Computed values

## CoCu4In7 (Cmm2)
DFT (r2SCAN) results
near-Fermi-level density of states (DOS, window half-width ≈ 0.4 eV): 0.441 states/eV per atom
spin polarisation in the vicinity of the Fermi level: -14.48 %
largest on-site spin moment: 1.557 Bohr magnetons

## CuNi$_2$Sc$_3$ (P-3m1, no. 164)
DFT (r2SCAN) results
near-Fermi-level density of states (DOS, window half-width ≈ 0.4 eV): 0.664 states/eV per atom

## AlGa$_2$N$_2$Sb (P6$_3$mc, no. 186), at 1.5 GPa
r²SCAN+D3(BJ) results
remark: doubtful
near-Fermi-level density of states (DOS, window half-width ≈ 0.4 eV): 0.178 states/eV per atom

## Y8AsPS4 (Amm2)
DFT (r2SCAN) results
near-Fermi-level density of states (DOS, window half-width ≈ 0.4 eV): 0.531 states/eV per atom

## Au8Mg3 (C2/m)
r²SCAN+SOC results
near-Fermi-level density of states (DOS, window half-width ≈ 0.4 eV): 0.262 states/eV per atom

## Co$_2$Ge (Pnma, no. 62), +1.6% uniaxial strain along [010]
SOGGA results
near-Fermi-level density of states (DOS, window half-width ≈ 0.4 eV): 1.083 states/eV per atom
spin polarisation in the vicinity of the Fermi level: -22.10 %
largest on-site spin moment: 0.645 Bohr magnetons

## SbTeSe$_4$ (C2/c, no. 15)
r²SCAN+D3(BJ) results
near-Fermi-level density of states (DOS, window half-width ≈ 0.4 eV): 0.352 states/eV per atom
E − E(P2/m ordering): 0.440 meV/atom

## PdTa$_3$Si$_3$ (C2/m, no. 12)
WC results
remark: doubtful: the average over energy may be far from the value at the Fermi level itself, and can even change the other way
near-Fermi-level density of states (DOS, window half-width ≈ 0.4 eV): 0.408 states/eV per atom

## Zn$_2$Rh$_4$TiMg (P4/mmm, no. 123), P4/mmm order with 67% unlike pairs
DFT (PBEsol) results
near-Fermi-level density of states (DOS, window half-width ≈ 0.4 eV): 0.421 states/eV per atom
relative energy taking the P4/mmm atomic ordering with 100% unlike-species pairs as zero: -0.251 meV/atom

## NbTa$_2$Se$_4$ (Pm, no. 6)
DFT (r2SCAN) results
near-Fermi-level density of states (DOS, window half-width ≈ 0.4 eV): 0.385 states/eV per atom

## Pt$_3$MnLa$_2$As$_4$ (P-4m2, no. 115), spins ferromagnetic
hybrid DFT (HSE06) results
near-Fermi-level density of states (DOS, window half-width ≈ 0.4 eV): 0.245 states/eV per atom
spin polarisation in the vicinity of the Fermi level: 5.47 %
largest on-site spin moment: 4.289 Bohr magnetons

## Al$_3$Ga$_3$N$_5$Sb (Pmm2, no. 25)
MGGAC results
near-Fermi-level density of states (DOS, window half-width ≈ 0.4 eV): 0.091 states/eV per atom